Calculated properties

- amorphous Al2O3 on amorphous InGaZnO4, O atom (bonded to 2 Al at 1.70 to 1.77 Å with an angle of 133°; 2.2 Å from the defect's centre; 2.2 Å into the amorphous Al2O3 from the interface) at an O vacancy (charge 0; 0.4 Å into the amorphous Al2O3 from the interface) in a stack: r2SCAN ΔSCF on HSE06 geometries (remark: atoms' shifts narrowly missed their lab check; one small model of the interface; includes a wider rearrangement of the stack; the band offset between the layers probably has the wrong sign; not converged with the cell's size) core-level O 1s binding-energy shift (relative to the mean line inside the amorphous InGaZnO4 without the defect) -0.44 eV
- electron-impact ion-pair formation from gas-phase GeH2Cl giving GeHCl⁺ and H⁻: PBE0-D3(BJ)//ωB97X-D3(BJ) (remark: not checked against measurements) thermochemical threshold energy at 0 K 10.61 eV
- a-InGaZnO (In:Ga:Zn = 1:1:2), O atom (neighbours Ga at 1.86 Å (which has 4 O), Zn at 1.93 Å (4 O), In at 2.08 Å (4 O); 2.6 Å from the defect) at interstitial H (charge -1; as H on metal; nearest metals Zn at 1.7 Å, In at 1.9 Å, Ga at 2.9 Å, Zn at 3.4 Å and Zn at 3.5 Å): LAK on r2SCAN geometries (remark: such values missed their lab check; a learned potential made the glass; usually not the lowest form at this charge) quadrupole coupling C_Q of ¹⁷O 3.55 MHz, field-gradient asymmetry η 0.63
- cubic Pt (platinum) (space group #225), substitutional Cr on the Pt site at the (111) intrinsic stacking fault: r2SCAN Bader charge of Cr (on the site nearest the fault plane) 1.20 e, distance from Cr to its nearest atom (on the site nearest the fault plane) 2.748 Å, Bader charge of Cr (far from the fault) 1.22 e, distance from Cr to its nearest atom (far from the fault) 2.745 Å, relaxation volume (far from the fault) -1.8 Å³
- gaseous BMe3(AsH3), name: (arsine)trimethylboron: PBE0-D3(BJ)//ωB97X-D3(BJ) (remark: not checked against measurements) vertical ionization energy 9.76 eV, adiabatic ionization energy 8.75 eV, adiabatic electron affinity (the anion is in loosely held pieces) 0.40 eV, anion vertical detachment energy (the anion is in loosely held pieces) 2.30 eV
- one Ir atom on free-standing monolayer GaSe with one Se vacancy in the upper face: rev-vdW-DF2 on r2SCAN+rVV10 geometries (remark: not checked against measurements; assumes that the spin changes freely; leaving the opening costs more) barrier to pass through the sheet from its deepest site 5.65 eV
- the gas-phase dissociative electron attachment e⁻ + RuO3F2 → RuO2F2 + O⁻: PBE0-D3(BJ)//ωB97X-D3(BJ) (remark: not checked against measurements) thermochemical threshold energy at 0 K 0.47 eV
- non-crystalline Ga-Zn oxide of metal composition Ga:Zn = 1:5, O atom (bonded to 1 Ga and 3 Zn; 3.18 Å from the defect) at interstitial H (charge -1; as a hydroxyl; nearest metals Zn at 2.3 Å, Zn at 2.4 Å, Ga at 2.5 Å, Zn at 2.5 Å and Zn at 2.6 Å): r2SCAN (remark: not checked against measurements; a learned potential made the glass; it may ionize in a larger cell; metals trap two of the electrons, and in HSE06 such forms are almost never as stable as charge +1; includes a lasting rearrangement of the glass; without the cell's charged background, about 0.2 eV higher per unit of positive charge; with the core hole its sign may differ) initial-state O 1s binding-energy shift (relative to its element's mean in the defect-free film) 0.59 eV, initial-state O 1s binding-energy shift (relative to the same atom without the defect) -0.06 eV
- AlB2-type titanium diboride: RPBE//rev-vdW-DF2 (remark: not checked against measurements) harmonic free energy of formation at 200 °C -1.017 eV/atom, harmonic free energy of formation at 300 °C -1.012 eV/atom, harmonic free energy of formation at 400 °C -1.007 eV/atom
- NH2-terminated α-cristobalite SiO2(101) (4.9 NH2/nm²), cell's unreacted N-H bonds (14, held in place) around the step N-H* + SiMe3(NMe2) → N-SiMe3* + HNMe2, 1.6 nm² cell: PBEsol Born charges (remark: not checked against measurements; one of several forms of this termination; the product may have lower forms; rough, from few k-points) summed infrared intensity of their stretches (after the step, field normal to the surface) 60 km/mol
- free pair of neutral potassium and molybdenum atoms, lowest electronic state found: scalar-relativistic r2SCAN highest occupied orbital energy (2 Å apart) -3.40 eV, highest occupied orbital energy (2.2 Å apart) -3.13 eV, highest occupied orbital energy (2.4 Å apart) -3.03 eV, highest occupied orbital energy (2.6 Å apart) -2.98 eV, highest occupied orbital energy (2.8 Å apart) -2.94 eV, highest occupied orbital energy (3 Å apart) -2.93 eV
- a Si dangling bond (backed by three Si) near the interface of HfO2/SiO2 on Si(001), 0.6 Å into the Si from interface 4, the lower (001) face of Si against SiO2, total charge 0, reaction: Si• + H2 → Si-H + H: RPBE (remark: one path at one site in one model; the released atom ends up bonded, not free; an end point may not be fully relaxed; the path dips below its end; the same calculation in HSE06 missed its lab check) energy of the final state relative to the neutral dangling bond alone and H2 in the gas 0.92 eV
- hydrogenated amorphous silicon carbide (SiC:H) with 42% H (modelled as Si40C44H60), reaction Si-CH3 + H2O → Si-OH + CH4 of one molecule with one Si-CH3 bond, at one 1.88 Å bond picked as typical, with the attacked Si bonded to 4 C, and the leaving C to 3 H and 1 Si at angles of 106°, 108° and 120° to the bond, in the product: r2SCAN+rVV10 (remark: the glass is a bond-switching model) distance from the attacked Si to the molecule's O 1.67 Å
- otherwise H-terminated Si(001)-(2×1) with nonrebonded SB steps, reaction SiH2CH3* + H* → SiH2* + CH4(g) (elimination from an adsorbed fragment; the group's CH3 leaves with the other site's H) at two neighbouring atoms of a step's edge (Si-SiH2CH3 and Si-H), 4.73 nm² cell: HSE06-D3(BJ)//r2SCAN+rVV10 (remark: not checked against measurements) activation barrier 2.85 eV
- gaseous SiH3(CH2tBu), name: (neopentyl)silane: ωB97M-V//ωB97X-D3(BJ) change in the cation's energy on relaxing from the neutral's geometry -0.92 eV
- rock salt AlN with Ga on 66.7% of the cation sites, stress-free, one quasi-random Ga32Al16N48 cell: PBEsol (remark: the same calculation in r2SCAN+rVV10 missed its lab check) energy relative to the wurtzite phase 678.8 meV per formula unit
- ZnO (zinc monoxide), Mg_Zn, charge 0, C3v symmetry, local vibrational mode: the 2nd highest of 2, in a phonon gap: PBEsol at r2SCAN's lattice (remark: its lab check passed, but had no case like this) harmonic wavenumber 298 cm-1
- anatase TiO2 with 1 Zr for Ti in 8 formula units, (001) film at 0% biaxial strain, space group P-42m: DD-PBE0 on r2SCAN+rVV10 geometries (remark: not checked against measurements) calculated band gap 3.56 eV
- amorphous InGaZnO4 (a-InGaZnO4), O atom (bonded to 2 In and 1 Zn; 3.36 Å from the defect) at an O vacancy (charge +2; the missing O was bonded to 2 In and 1 Ga; nearest metals Ga at 2.4 Å, In at 2.5 Å, In at 2.5 Å, Ga at 3.0 Å and Zn at 3.1 Å): LAK on r2SCAN geometries (remark: such values missed their lab check; a learned potential made the glass) quadrupole coupling C_Q of ¹⁷O 5.74 MHz
- wurtzite AlN (space group P63mc), Be on Al's site next to Mg on Al's site, charge 0, C1 symmetry: HSE06 at r2SCAN's lattice mean distance from Be to 3 N neighbours (for the defect's Be) 1.691 Å
- InP (indium monophosphide), Gd_In, neutral: r2SCAN on-site force constant of Gd (in any direction) 10.0 eV/Å²
- amorphous Al2O3 with 7.2 OH per nm², inhibitor layer of octylphosphonic acid (bound by OctPO3H2 → OctPO3H2*), 1.11 nm² cell, 0.9 molecules per nm²: transition-state theory on r2SCAN+rVV10 (remark: this method missed its lab check on layers' densities and losses; one patch of a glass that a learned potential made; some protons have moved; the slab has a lower form) log10 of the rate constant of molecular desorption in s⁻¹ (150 °C) -8.8, log10 of the rate constant of molecular desorption in s⁻¹ (250 °C) -2.8, log10 of the rate constant of molecular desorption in s⁻¹ (350 °C) 1.3, log10 of the rate constant of molecular desorption in s⁻¹ (450 °C) 4.2
- adsorbate-free Ir (111) facet, N atom (in C6H18N3Si; bonded to 2 C and Si, and to Ir of the surface; one of 2 alike) of reacted SiH(NMe2)3 (split into C6H18N3Si (on Ir) and H (on Ir)), coverage 0.98 per nm²: r2SCAN+rVV10 (remark: other products may be lower) bond length N-C 1.48 Å, bond length N-Si 1.84 Å, bond length N-Ir (to the surface) 2.19 Å, height above the adsorbate-free surface's top heavy atom 2.3 Å
- a-InGaZnO (In:Ga:Zn = 10:1:1), O atom (bonded to 4 In; 2.99 Å from the defect) (the lower in shift of 2 such) at interstitial H (charge -1; as H on metal; nearest metals In at 1.8 Å, In at 2.1 Å, Ga at 2.9 Å, In at 3.6 Å and In at 3.7 Å): r2SCAN (remark: not checked against measurements; a learned potential made the glass; usually not the lowest form at this charge; without the cell's charged background, about 0.2 eV higher per unit of positive charge; with the core hole its sign may differ) initial-state O 1s binding-energy shift (relative to its element's mean in the defect-free film) -0.35 eV, initial-state O 1s binding-energy shift (relative to the same atom without the defect) 0.04 eV